DFT results

transition-state theory on optB88-vdW//r2SCAN+rVV10 predicts that the reaction C2H3O2* + H2O → AcOH + OH* at a full inhibitor layer of acetic acid (bound by AcOH → C2H3O2* + ½ H2; 7.4 per nm²) on bare W(110) slab (at a gas pressure of 10 Pa, in a 1.48 nm² simulation cell) (remark: r2SCAN+rVV10 missed its lab check on layers' densities and losses; a higher saddle may lie on the way; an unconfirmed saddle; an upper limit) has a Arrhenius activation energy of the reaction from the adsorbed state (250 °C) of 2.33 eV, a log10 of the rate constant of the reaction from the adsorbed state in s⁻¹ (250 °C) of -11.1, a log10 of the reverse rate constant in s⁻¹ (250 °C) of 1.7 and a log10 of the reaction probability per collision (250 °C) of -25.9.

transition-state theory on HSE06-D3(BJ)//r2SCAN+rVV10 gives the reaction [C4H10O3P]* + Mo(CO)6 → [C4H10O3P]Mo(CO)5* + CO at a full inhibitor layer of butylphosphonic acid (bound by BuPO3H2 + OH* → PC4H10O3* + H2O; 3.4 per nm²), less one molecule per cell, on OH-terminated amorphous SiO2 (4.1 OH nm⁻²) (at a gas pressure of 10 Pa, in a 1.45 nm² simulation cell) (remark: not checked against measurements; an unconfirmed saddle; one patch of a glass that a learned potential made; the slab has a lower form; with estimated vibrations) a Arrhenius activation energy of the reaction from the adsorbed state (250 °C) of 1.27 eV, a log10 of the rate constant of the reaction from the adsorbed state in s⁻¹ (250 °C) of 0.2, a log10 of the reverse rate constant in s⁻¹ (250 °C) of 6.7 and a log10 of the reaction probability per collision (250 °C) of -8.6.

transition-state theory on optB88-vdW//r2SCAN+rVV10 predicts that the reaction SiMe(NMe2)3 → SiMe(NMe2)2* + NMe2* (SiMe(NMe2)3 = tris(dimethylamino)(methyl)silane) on pristine (100) surface of TiN (at a gas pressure of 10 Pa, in a 1.16 nm² simulation cell) (remark: r2SCAN+rVV10 missed its lab check on sticking probabilities) has a Arrhenius activation energy of the reaction from the adsorbed state (250 °C) of 0.59 eV, a log10 of the rate constant of the reaction from the adsorbed state in s⁻¹ (250 °C) of 6.2, a log10 of the reverse rate constant in s⁻¹ (250 °C) of 7.8 and a log10 of the forward rate per site in s⁻¹, ignoring the reverse reaction (250 °C) of 0.0.

transition-state theory on rev-vdW-DF2//r2SCAN+rVV10 gives the reaction N-H* + Ru(EtCp)(dmpd) → N-Ru(dmpd)* + EtCpH (Ru(EtCp)(dmpd) = (2,4-dimethylpentadienyl)(ethylcyclopentadienyl)ruthenium) at a full inhibitor layer of acetic acid (bound by AcOH + NH2* → C2H3O2* + NH3; 4.3 per nm²), less one molecule per cell, on a-Si3N4 surface bearing 4.3 NH2 groups and 4.3 NH groups per nm² (at a gas pressure of 10 Pa, in a 1.16 nm² simulation cell) (remark: not checked against measurements; a spectator ligand has slipped on or left its metal; its edge-sharing tetrahedra may be unusually reactive; one patch of a glass that a learned potential made; the slab has a lower form; with estimated vibrations) a Arrhenius activation energy of the reaction from the adsorbed state (250 °C) of 2.96 eV, a log10 of the rate constant of the reaction from the adsorbed state in s⁻¹ (250 °C) of -16.1, a log10 of the reverse rate constant in s⁻¹ (250 °C) of 8.6 and a log10 of the reaction probability per collision (250 °C) of -27.3.